K2LiRhF6 [Fm-3m]
functional: DFT (PBEsol)
G_VRH: 25.69 GPa
Hill Young's modulus EH: 66.41 GPa
elastic tensor component C11: 82.05 GPa
elastic tensor component C12: 38.95 GPa
elastic tensor component C44: 28.90 GPa
Poisson's ratio (Hill): 0.292

La2Pd3InSi4 [P-4m2], neutral In on the Si site (site 2 of 3), 30-atom cell
functional: r2SCAN meta-GGA
density of states within about 0.4 eV of the Fermi energy: 0.333 states/eV per atom

Hf3TiIn [Cmcm]
functional: HISS
density of states within about 0.2 eV of the Fermi energy: 0.608 states/eV per atom

MgZn7S5Se3 [Cm], As substituting for S (site 3 of 5), 1 in 10
functional: HSE06 hybrid DFT
computed energy gap between occupied and unoccupied states: 0.000 eV

OsClBr3 [Cc]
functional: DFT (PBEsol)
computed energy gap between occupied and unoccupied states: 0.000 eV

PtCu3 [P6_3/mmc], (0001) slab, 6.3 Å film
functional: DFT (PBEsol)
vacuum work function: 5.2 eV

Ba2AuSb [Fm-3m], (110) surface, 5.7 Å film
functional: HSE06 hybrid DFT
computed band-gap energy: 0.7 eV

CaAu2Zn2Ga2 [R-3m]
functional: PET-OMat-S (machine-learned potential)
G_VRH: 14.81 GPa
Hill Young's modulus EH: 41.36 GPa
elastic tensor component C11: 123.9 GPa
elastic tensor component C12: 74.66 GPa
elastic tensor component C13: 44.78 GPa
elastic tensor component C33: 68.17 GPa

ScRhCu4 [F-43m], Lu substituting for Sc, 1 in 4
functional: TM
density of states within about 0.4 eV of the Fermi energy: 0.611 states/eV per atom

Co3Cu [R-3m], (11-20) surface, 3.7 Å film
functional: r2SCAN meta-GGA
net spin moment: 1.5 μB/atom

AgCu2 [P3_112], (11-20) slab, 8.4 Å film
functional: EAM (force field)
γ_surf: 1.2 J/m^2

MnC6N6H8O2 [C2/m]
functional: r2SCAN+rVV10
unit-cell parameter a: 12.05 Å
b-axis length: 7.484 Å
c-axis lattice parameter: 6.433 Å

MgCoF4 [Cmmm], O substituting for F (next to 1 Co and 2 Mg), under +1% of biaxial strain in the (001) plane ({001} on the underlying tetragonal axes), 12.5% O
functional: DFT (PBEsol)
unit-cell parameter a: 6.627 Å
b-axis length: 6.656 Å
c-axis lattice parameter: 3.075 Å
mean dopant-site bond length (CN = 3): 1.934 Å
relative change in volume per atom: -0.676 %

Cs2PdHgBr6 [I4/mmm], Br-site Cl (next to 1 Pd), 1 in 24
functional: HSE06 hybrid DFT
computed widest band gap in the vicinity of the Fermi level: 2.577 eV
computed energy gap between occupied and unoccupied states: 2.577 eV

PbMn2Cl6 [P-31m], (11-20) slab, 6.4 Å film
functional: PBEsol+DMFT
largest screened d-shell local moment in the paramagnetic phase: 4.862 μ_B
maximum equal-time d-shell moment: 4.875 μ_B

Ti2TaW2Mo4 [C2/m], (001) surface, 6.7 Å film
functional: HSE06 hybrid DFT
computed band-gap energy: 0.0 eV

CsRu2As2 [I4/mmm]
functional: r2SCAN meta-GGA
unit-cell parameter a: 4.064 Å
c-axis lattice parameter: 14.75 Å

Lu2Cu2SrPbSe6 [Amm2]
functional: DFT-LDA
remark: doubtful: it includes the strain energy of another functional's geometry
alloy formation enthalpy from the Cmcm parent compounds LuCuPbSe3 and LuCuSrSe3: -0.605 meV per atom

HfZr3Se6Te2 [P3m1], neutral Te self-interstitial, 36-atom cell
functional: optB88-vdW
density of states within about 0.4 eV of the Fermi energy: 0.291 states/eV per atom

InGa2Al2P5 [I-4m2], neutral interstitial Cu, 30-atom cell, from the pure elements
functional: HSE06 hybrid DFT
remark: doubtful: it includes the strain energy of another functional's geometry
E_form: 2.1 eV

Pd2AuBi [Fm-3m], (110) slab, 9.3 Å film
functional: r2SCAN meta-GGA
mean nearest-neighbour distance: 2.798 Å
geometric slab thickness excluding atomic radii: 7.543 Å
minimum interatomic distance: 2.774 Å

Co3Al [P-6m2], (11-20) slab, 7.7 Å film
functional: DFT (PBEsol)
γ_surf: 2.3 J/m^2

RhTeBr [C2/m], free-standing 2D crystal, 3 layers
functional: rVV10
VBM depth below vacuum: 5.3 eV

BaPt2Au3 [P6/mmm]
functional: r2SCAN meta-GGA
B0: 119 GPa

Co3CuAl4 [P4/mmm], (110) slab, 4.0 Å film
functional: r2SCAN meta-GGA
vacuum work function: 4.8 eV

Zr2TiNi9 [P4/mmm], neutral Zr vacancy defect, 48-atom cell
functional: r2SCAN meta-GGA
mean radial shift ⟨Δr⟩ of the defect's first neighbours (negative if inward): -0.082 Å
max. displacement of host atoms: 0.102 Å

Cu8In3Sn [Cm], neutral Cu vacancy defect (site 1 of 4), 36-atom cell, from the pure elements
functional: HSE06 hybrid DFT
remark: doubtful: it includes the strain energy of another functional's geometry
E_form: 0.8 eV

MnFe6PtNi2 [P4mm]
functional: SevenNet-0 (machine-learned potential)
B0: 163 GPa

ordered Ga0.4Al0.6Sb [Cm]
functional: PBEsol+D3(BJ)
remark: doubtful: it includes the strain energy of another functional's geometry
formation energy from the elements: 0.0 eV atom⁻¹

Mg2Rh2Al [P4/mbm], (100) slab, 9.4 Å film
functional: r2SCAN+rVV10
density of states within about 0.2 eV of the Fermi energy: 0.418 states/eV per atom

Ag3SbTe4 [C2/m], neutral Ag-on-Te antisite (next to 4 Ag and 2 Sb), 24-atom cell, from the pure elements
functional: HSE06 hybrid DFT
remark: doubtful: it includes the strain energy of another functional's geometry
E_form: 0.7 eV

ordered AlAs0.75Sb0.25 [Cm], As-site S (site 4 of 4), 4.17% S
functional: HSE06 hybrid DFT
computed widest band gap in the vicinity of the Fermi level: 1.623 eV
computed energy gap between occupied and unoccupied states: 0.000 eV